Crystal; Space group; System; Theory; Mean electron mass [m_e]; measured
Al2SeSCl2; Pm; -; rev-vdW-DF2; 0.31; -
WZ GaAs; -; -; DFT (PBEsol); 0.03; GaAs (zincblende, F-43m): electron mass 0.068 m_e (300 K)
Ga2AlInPAs3; Pm; m/n superlattice, m = 1, n = 1; hybrid DFT (HSE06); 0.09; -
FrKAg2Te2; P-3m1; -; HSEsol; 0.12; -